Compound	Space group	Functional	Result
HfSiTe	No. 129	r2SCAN+rVV10	N_5d(E_F) of Hf in states/(eV·Hf atom) 0.35; N_3p(E_F) of Si in states/(eV·Si atom) 0.13; N_5s(E_F) of Te in states/(eV·Te atom) 0.007; N_5p(E_F) of Te in states/(eV·Te atom) 0.091
NaVSe2F2	No. 4	r²SCAN	N_3d(E_F) of V in states/(eV·V atom) 1.61; N_4p(E_F) of Se in states/(eV·Se atom) 0.18; N_2p(E_F) of F in states/(eV·F atom) 0.13
RhIr2Pt6	No. 69	r²SCAN	N_4d(E_F) of Rh in states/(eV·Rh atom) 1.66; N_5d(E_F) of Ir in states/(eV·Ir atom) 1.92; N_5d(E_F) of Pt in states/(eV·Pt atom) 1.13
Y4Mg3Ag	No. 123	r²SCAN	N_4d(E_F) of Y in states/(eV·Y atom) 1.14; N_4d(E_F) of Ag in states/(eV·Ag atom) 0.061
Sc3NiGe3	No. 12	r²SCAN	N_3d(E_F) of Sc in states/(eV·Sc atom) 0.60; N_3d(E_F) of Ni in states/(eV·Ni atom) 0.43; N_4s(E_F) of Ge in states/(eV·Ge atom) 0.009; N_4p(E_F) of Ge in states/(eV·Ge atom) 0.21
MnNiAs	No. 62	r²SCAN	N_3d(E_F) of Mn in states/(eV·Mn atom) 0.13; N_3d(E_F) of Ni in states/(eV·Ni atom) 0.28; N_4s(E_F) of As in states/(eV·As atom) 0.030; N_4p(E_F) of As in states/(eV·As atom) 0.21
Zn2Sb	C2/m	r²SCAN	N_3d(E_F) of Zn in states/(eV·Zn atom) 0.009; N_5s(E_F) of Sb in states/(eV·Sb atom) 0.023; N_5p(E_F) of Sb in states/(eV·Sb atom) 0.56
PdAuF4	No. 15	r²SCAN	N_4d(E_F) of Pd in states/(eV·Pd atom) 0.83; N_5d(E_F) of Au in states/(eV·Au atom) 0.21; N_2p(E_F) of F in states/(eV·F atom) 0.16
Sr3Pd2Ag9	No. 71	r²SCAN	N_4d(E_F) of Sr in states/(eV·Sr atom) 0.49; N_4d(E_F) of Pd in states/(eV·Pd atom) 0.22; N_4d(E_F) of Ag in states/(eV·Ag atom) 0.037
Ti2MnCo	No. 123	r²SCAN	N_3d(E_F) of Ti in states/(eV·Ti atom) 0.29; N_3d(E_F) of Mn in states/(eV·Mn atom) 0.47; N_3d(E_F) of Co in states/(eV·Co atom) 0.26
TmRu2Si2	No. 139	r²SCAN	N_5d(E_F) of Tm in states/(eV·Tm atom) 0.54; N_4d(E_F) of Ru in states/(eV·Ru atom) 0.49; N_3p(E_F) of Si in states/(eV·Si atom) 0.17
As5Se8	No. 216	r2SCAN+rVV10	N_4s(E_F) of As in states/(eV·As atom) 0.13; N_4p(E_F) of As in states/(eV·As atom) 0.074; N_4p(E_F) of Se in states/(eV·Se atom) 0.30